## bcc tantalum metal, single barium impurity atom
r2SCAN results
remark: it replaces Ta
solution energy E_sol (elemental solute reference): 4.64 eV
enthalpy of dissolution per solute atom at saturation: 4.64 eV
volume change of the host lattice: 9.1 Å³ per solute atom
strongest solute–vacancy binding energy among neighboring sites: 1.62 eV